Calculated properties

TaVP2 (space group P-3m1, No. 164) / PET-OMat-S (machine-learned potential) (remark: without LO-TO splitting) / highest zone-center phonon 469 cm⁻¹